Crystal	Space group	Case	Method	Mean Pd 3d5/2 BE (with core hole) [eV]	Largest Pd 3d5/2 core-level shift between any two sites [eV]
Tl2Pd5Se6	P-3m1	element: Pd	r2SCAN, with a core hole	336.34	1.08